DFT results

Ga2SeS in P-6m2, no. 187, point defect Hg_Ga (site 2 of 4), 1 of 24 replaced by rVV10 (remark: doubtful) => net spin moment of the cell 0.118 μB, largest spin moment on one atom 0.011 μB
CdPbAsP in Cc, no. 9, (010) surface plane, film 4.3 angstroms in thickness by r²SCANh => electron affinity 4.15 eV
mixed-valence perovskite CsAuBr3, (100) surface plane, film 11.5 angstroms in thickness by WC (remark: doubtful: it includes the strain energy of another functional's geometry) => surface energy 0.16 J/m²
LaAuCu2, (11-20) film, about 9 Å thick (on the ordered crystal's own axes) by DFT-PBEsol => lattice constant a 5.510 Å, lattice constant b 7.429 Å, mean distance to the nearest neighbour 2.623 Å, height between the outermost atoms 6.451 Å
Ca3Ir2B in C2/c, no. 15, (100) surface plane, film 9.0 angstroms in thickness by r²SCAN+SOC => density of states within about 0.2 eV of the Fermi level 0.542 states/eV per atom
W2Fe3P in P6_3/mmc, no. 194, (10-10) surface plane, film 4.1 angstroms in thickness by DFT-HSE06 => density of states within about 0.2 eV of the Fermi level 0.370 states/eV per atom, spin polarisation near the Fermi level -2.30 %, largest spin moment on one atom 3.185 μB
Sc4ZrO in P-1, no. 2, point defect v_Sc^0 (14-fold site), supercell size: 36 atoms, reference: pure elements by DFT-r2SCAN => formation energy 2.19 eV
HfZr2MoC4 in R3m, neutral Zr-on-Hf antisite, 32-atom cell, from the pure elements by DFT-HSE06 (remark: doubtful: it includes the strain energy of another functional's geometry) => formation energy -0.16 eV